DFT results

1. gaseous CrOCl4, name: tetrachlorooxochromium: ωB97X-D3(BJ) distance between Cr and O 1.500 angstrom, shortest Cr–Cl bond length (central atom to ligand) 2.147 angstrom, longest center-to-ligand Cr–Cl distance 2.292 angstrom, narrowest Cl–Cr–Cl angle 66 °, maximum Cl-Cr-Cl angle 143 °, narrowest Cl–Cr–O angle 106 °
2. gaseous CrOCl3⁻, triplet, anion of: trichlorooxochromium: ωB97X-D3(BJ) distance between Cr and O 1.542 angstrom, Cr–Cl distance (center to ligand) 2.225 angstrom, bond angle ∠(Cl–Cr–Cl) 106 °, Cl–Cr–O valence angle 113 °
3. gaseous Cr(OH), name: hydroxochromium: ωB97X-D3(BJ) distance between Cr and O 1.832 angstrom
4. the product complex of the gas-phase oxygen transfer CrO2Cl2 + CO → CrOCl2 + CO2, singlet: ωB97X-D3(BJ) (remark: spin-contaminated) length of the Cr–O bond that is cleaved in the reaction 2.20 angstrom, bond order (Mayer) of the Cr–O bond broken on going from reactants to products 0.20, carbon–oxygen distance for the bond that the reaction forms 1.18 angstrom, Mayer bond order (MBO) of the C–O bond created during the reaction 1.73